antiperovskite La$_3$AlN; GGA-PBEsol; atomic volume: 25.4 Å³/atom